When a freestanding HfO$_2$ membrane with (011) faces and 8 cation layers, derived from the polar oIII polymorph (Pca2_1) (polar axis along c, under -1.5% biaxial strain, clean surfaces labeled by the as-cut polarization) is calculated with r2SCAN+rVV10 (remark: not checked against measurements; the film left that phase as it relaxed, and what it became depends on the search), the mean cation Bader charge in cation layer 7 (counted from the polarization's positive face) is 2.63 e and the mean cation Bader charge in cation layer 8 (counted from the polarization's positive face) is 2.60 e. When wurtzite AlN co-doped with Mg (8.33% of cation sites) and Si (8.33% of cation sites) ((0001) film, -1% epitaxial strain, one Al$_{40}$Mg$_4$Si$_4$N$_{48}$ SQS supercell, single-domain state) is calculated with r²SCAN (remark: not checked against measurements), the elastic constant C11 is 409 GPa, the elastic constant C12 is 148 GPa, the elastic constant C13 is 105 GPa, the elastic constant C33 is 390 GPa and the elastic constant C44 is 114 GPa. We ran ωB97X-D3(BJ) on gaseous RuMe3⁺ (triplet, cation of: trimethylruthenium) and found that its zero-point energy is 2.898 eV. When wurtzite AlN with B on 8.33% of the cation sites ((0001) film at +1% biaxial strain, one quasi-random Al44B4N48 cell, lowest unconstrained path found for polarization reversal in 48 formula units) is calculated with LDA (remark: not checked against measurements), the switching barrier is 83.6 meV per formula unit. We ran HSE06 on a silicon dangling bond back-bonded to three oxygen atoms near the interface of SiO$_2$ with Si(111) (d$_{int}$ = 4.8 Å (in a-SiO$_2$, from interface #2)) (remark: one site in one model; one charge is only metastable; this method missed its lab check) and found that its transition level above valence band of Si (0/-1) is 1.96 eV. When a Ga atom (bonded to 4 O; 3.11 Å from the defect) at an O vacancy (charge 0; the missing O was bonded to 2 In and 1 Zn; nearest metals In at 1.8 Å, Zn at 2.1 Å, In at 2.5 Å, Ga at 3.1 Å and Ga at 3.6 Å) in low-density amorphous InGaZnO$_4$ (5.24 g/cm³) is calculated with r²SCAN (remark: such values missed their lab check; a learned potential made the glass), the quadrupole coupling C_Q of ⁷¹Ga is 15.7 MHz and the field-gradient asymmetry η is 0.64. When an H atom (of a hydroxyl; nearest O at 0.975 and 2.09 Å; its O has Ga at 1.98 Å (which has 4 O), Zn at 2.07 Å (5 O), Zn at 2.10 Å (4 O)) at interstitial H (charge -1; as a hydroxyl; nearest metals Ga at 2.4 Å, Zn at 2.5 Å, Zn at 2.6 Å, Zn at 2.7 Å and Ga at 2.9 Å) in amorphous In-Ga-Zn oxide (In:Ga:Zn = 1:3:6) is calculated with HSE06 on r2SCAN geometries (remark: such values missed their lab check, which had only other elements; a learned potential made the glass; metals trap two of the electrons, and in HSE06 such forms are almost never as stable as charge +1; includes a lasting rearrangement of the glass), the quadrupole coupling C_Q of ²H is 0.272 MHz and the field-gradient asymmetry η is 0.05. We ran r²SCAN on an In atom (bonded to 5 O; 3.92 Å from the defect) at an O vacancy holding one H (charge +1; as H on metal; the missing O was bonded to 1 In and 3 Ga; nearest metals Ga at 1.8 Å, In at 2.0 Å, Ga at 2.5 Å, Ga at 2.7 Å and Ga at 3.0 Å) in amorphous In-Ga oxide (In:Ga = 1:1) (remark: not checked against measurements; a learned potential made the glass; without the cell's charged background, about 0.2 eV higher per unit of positive charge; with the core hole its sign may differ) and found that its initial-state In 1s binding-energy shift (relative to its element's mean in the defect-free film) is -0.17 eV and its initial-state In 1s binding-energy shift (relative to the same atom without the defect) is 0.03 eV. When the gas-phase ligand exchange MoCl5 + BH3 → MoHCl4 + BH2Cl is calculated with PW6B95-D3(BJ)//ωB97X-D3(BJ) (remark: not checked against measurements), the transition-state enthalpy at 298 K (relative to the separated reactants, doublet path, step 2 of 2) is -44.3 kJ/mol. We ran binary-encounter-Bethe (BEB) theory on Hartree-Fock orbitals with an ωB97M-V threshold on gaseous GeF2(OH)2 (name: difluorodihydroxygermane) (remark: not checked against measurements) and found that its total electron-impact ionization cross section at 200 eV is 6.68 Å², its total electron-impact ionization cross section at 500 eV is 4.34 Å² and its total electron-impact ionization cross section at 1000 eV is 2.74 Å². When breakdown of SiI(CH$_3$)$_3$ already adsorbed on molybdenum (110) into SiI(CH$_3$)$_2$* and CH$_3$* is calculated with optB88-vdW//rev-vdW-DF2 (remark: the same calculation in rev-vdW-DF2 missed its lab check; the path may rise further; only an estimate, as no saddle converged; further bonds break past the saddle; the top lies below the separated reactants or products), the activation barrier from the adsorbed reactant is 0.40 eV and the energy of the transition state relative to the gas-phase reactant is -0.77 eV. When migration of the molybdenum interstitial in AlN (path: the lowest for long-range travel within one plane, charge +2) is calculated with r²SCAN (remark: the supercell may bias an open shell's anisotropy; not checked against measurements), the lowest principal value of the saddle's elastic dipole less the ground state's orientation average (positive if it expands the crystal) is -7.2 eV, the middle principal value of the saddle's elastic dipole less the ground state's orientation average (positive if it expands the crystal) is 0.6 eV and the highest principal value of the saddle's elastic dipole less the ground state's orientation average (positive if it expands the crystal) is 7.5 eV. When the reaction N-[C3H7Cl2Si]* + HfCp(NMe2)3 → N-Hf(C5H5)(NMe2)2* + [C3H7Cl2Si]NMe2 (HfCp(NMe2)3 = (cyclopentadienyl)tris(dimethylamido)hafnium) at a full inhibitor layer of trichloro(propyl)silane (bound by Si(nPr)Cl3 + H* → SiC3H7Cl2* + HCl; 2.6 per nm²) on amorphous Si$_3$N$_4$ surface with 4.3 NH$_2$ nm⁻² and 4.3 NH nm⁻² (cell footprint 1.16 nm², gas pressure set to 10 Pa) is calculated with transition-state theory on ωB97M-V//r2SCAN+rVV10 (remark: not checked against measurements; from a constrained structure, not a true saddle; its edge-sharing tetrahedra may be unusually reactive; one patch of a glass that a learned potential made; the slab has a lower form; with estimated vibrations), the log10 of the rate constant of the reaction from the adsorbed state in s⁻¹ (250 °C) is -56.5. We ran r2SCAN ΔSCF on r2SCAN+rVV10 geometries on an O atom (bonded to N, and to Si of the surface) of intact adsorbed NO on CoSi$_2$(111) without adsorbates, its outer trilayer consisting of one Co plane between two Si planes (areal coverage of 0.91 per square nanometer) (remark: not checked against measurements) and found that its core-level O 1s binding-energy shift (relative to O bonded to 2 H in gaseous H2O, after adding the adsorbate-free surface's work function) is -3.44 eV, its initial-state part of the O 1s shift (relative to O bonded to 2 H in gaseous H2O, after adding the adsorbate-free surface's work function) is 1.87 eV and its final-state (screening) part of the O 1s shift (relative to O bonded to 2 H in gaseous H2O, after adding the adsorbate-free surface's work function) is -5.31 eV. We ran r²SCAN on C54 TiSi2(001) roughened by 0.75 monolayer of its own atoms on random lattice sites (mean of 2 samples, 157 Å² surface cell, with a the shortest axis and c the longest) (remark: not checked against measurements; the bare face reconstructs in this cell) and found that its fraction of reflected electrons that keep their in-plane wavevector is 0.28 and its fraction of electrons reflected into another band is 0.56. We ran PBEsol on r2SCAN+rVV10 geometries on rutile-structured TiO$_2$ with 2 lanthanum substituted for titanium and 1 missing oxygen atom per 8 formula units (lowest-energy config. found, film: (110), biaxial strain: +2%, SG P1, axes: ideal rutile with a ≤ b) (remark: not checked against measurements; the rutile cell is partly reconstructed; for one orientation of the dopants) and found that its mean Born effective charge of Ti along a is 4.69 e, its mean Born effective charge of Ti along b is 4.80 e, its mean Born effective charge of Ti along c is 5.54 e, its mean Born effective charge of La along a is 4.19 e, its mean Born effective charge of La along b is 4.38 e and its mean Born effective charge of La along c is 4.75 e. We ran PBEsol + harmonic transition-state theory on rescaled r2SCAN geometries and vibrations on H migration by the interstitial mechanism in VC [Fm-3m] (no tunneling, under 1 bar of H2, as if the solution stayed dilute and no compound formed) (remark: not checked against measurements; run without spin, though r2SCAN would give the crystal moments) and found that its log10 of the permeability in atoms/(m s) (100 °C) is -5.4, its log10 of the permeability in atoms/(m s) (400 °C) is 5.7 and its log10 of the permeability in atoms/(m s) (800 °C) is 10.8. We ran GGA-PBEsol on Ru-Al divacancy in RuAl [Pm-3m] (remark: not checked against measurements; its lowest form is 2 × Ru vacancy plus Ru on Al's site; uses lower magnetic states in which it wasn't relaxed) and found that its binding energy (positive if they attract) (2 × Ru vacancy and Ru on Al's site) is 0.49 eV. When H$_3$PO$_4$-facilitated water attack on cluster-modeled SiGe (Si(GeH$_3$)(OH)$_2$-GeH$_3$) with Si-Ge bond rupture in an aqueous medium (3 additional explicit water molecules, 1 M etchant, associative mechanism) is calculated with r2SCAN-D4/SMD//B3LYP-D4 (remark: this method missed its lab check), the Gibbs energy of the product complex relative to the separated reactants (25 °C) is -76.5 kJ/mol. We ran r2SCAN+rVV10 on the reaction Si-CH3 + HCl → Si-Cl + CH4 of one molecule with one Si-CH3 bond in porous low-k organosilicate glass (SiCOH) with two methyl groups per three Si atoms (simulated as Si$_{27}$C$_{18}$O$_{45}$H$_{54}$) (representative scissile bond of 1.83 Å, attacked Si center bearing 3 O and 1 C, departing C bearing 3 H and 1 Si, angled 110°, 111° and 111° from that bond) (remark: the glass is a bond-switching model) and found that its zero-point correction to the energy of the molecule beside the bond before it reacts (relative to the free gas and the empty glass) is 0.05 eV, its zero-point correction to the transition-state energy (relative to the free gas and the empty glass) is 0.05 eV and its zero-point correction to the reaction energy (from the free gas and the empty glass, with the by-product removed to the gas) is 0.08 eV. We ran GGA-PBEsol on F-doped anatase TiO$_2$ with 4 F substituting for O and 1 titanium vacancy per 8 formula units (most stable configuration found, fully relaxed cell, P2 symmetry, ideal anatase axes with a ≤ b) (remark: not checked against measurements; includes local shifts around the defects) and found that its mean polar displacement of Ti along a is 0.010 Å, its mean polar displacement of Ti along b is 0.010 Å, its mean polar displacement of Ti along c is 0.000 Å and its ionic polarization from formal charges is 2.6 μC/cm². When the gas-phase reaction Mo2F10 → 2 MoF5 is calculated with r2SCAN-D4//PBE0-D3(BJ) (remark: not checked against measurements; a ground state's spin is unsure), the dissociation enthalpy at 298 K is 115.9 kJ/mol. We ran ωB97M-V//ωB97X-D3(BJ) on the gas-phase electron-impact dissociative ionization e + SiOBr → SiO⁺ + Br + 2e (remark: not checked against measurements) and found that its thermochemical threshold energy at 0 K is 12.54 eV. We ran scalar-relativistic r2SCAN on the isolated neutral Ga–Re diatomic system (most stable electronic state found within the spin-unrestricted approach) and found that its expectation value of S² (0.8 Å apart) is 0.00, its expectation value of S² (0.9 Å apart) is 0.00, its expectation value of S² (1 Å apart) is 0.00, its expectation value of S² (1.1 Å apart) is 0.00, its expectation value of S² (1.2 Å apart) is 2.02 and its expectation value of S² (1.3 Å apart) is 2.01.